Compound	Symmetry	System	Functional	Result
Pd1 Se1 Si1	Pca2$_{1}$, orthorhombic	temperature: 900, bands: hse06, carriers: holes, doping: 19	phonons at Γ and the response to a field (r2SCAN+rVV10)	DC dielectric constant specified in the AMSET settings 27.5; effective PO phonon energy ħω_PO 36 meV
Mg1 Sb2	I4$_{1}$22, tetragonal	-	r2SCAN+rVV10	formation energy per atom -0.24 eV/atom